DFT results

5-cation-layer CeO₂(111) slab (fluorite, Fm-3m) in vacuum, 2 O adsorbed as peroxide per 51 Å² cell on each surface
functional: LDA on r2SCAN+rVV10 geometries
remark: not checked against measurements
surface energy σ (mean of both faces, relative to the crystal and free O2 at 0 K): 0.95 J/m2
energy relative to bulk cubic fluorite (Fm-3m) and free O₂ at 0 K: 302.6 meV per cation
adsorption energy per O atom as peroxide, relative to the bare film and O₂ (negative if favorable): -0.109 eV
magnitude of the vacuum-level offset between the two faces: 0.00 eV

bare Ir(111), ordered monolayer of the thiol C11H25NS (R-SH → RS* + ½ H2, R = 11-aminoundecyl), 3.93 molecules per nm², 1 per cell
functional: BEEF-vdW on rev-vdW-DF2 geometries
remark: this kind of calculation missed its lab check; such changes were mostly too negative
coating-induced work function change: -2.75 eV

reaction in which peracetic acid oxidizes the Ge–Si bond of the SiGe model cluster Ge(OH)₂F–SiH₃ in water, stepwise oxidation mechanism, 3 additional explicit waters, etchant concentration 1 mol/L
functional: PBE0-D3(BJ)/SMD//B3LYP-D4
remark: this method missed its lab check
free-energy difference at 25 °C (first intermediate, an adduct, minus separated reactants): 37.8 kJ mol⁻¹
Gibbs energy of the second transition state relative to the separated reactants (Si-O forms and Ge-O breaks, 25 °C): 60.1 kJ/mol
ΔG_INT2 vs. infinitely separated reactants, intact bond, 25 °C: 54.8 kJ mol⁻¹
Gibbs energy of the third transition state relative to the separated reactants (Ge-O forms, Ge-Si breaks, O-O breaks and H transfer, 25 °C): 57.9 kJ/mol

Ga-Zn-O in the amorphous phase (Ga:Zn at. ratio 1:2), O atom (bonded to 3 Zn; 3.36 Å from the defect) at an O vacancy (charge +2; the missing O was bonded to 1 Ga and 3 Zn; nearest metals Ga at 2.1 Å, Zn at 2.4 Å, Zn at 2.4 Å, Zn at 2.6 Å and Zn at 3.3 Å)
functional: r²SCAN
remark: such values missed their lab check; a learned potential made the glass; includes a lasting rearrangement of the glass
¹⁷O quadrupole coupling constant (C_Q): -2.72 MHz
asymmetry parameter η of the electric field gradient tensor: 0.78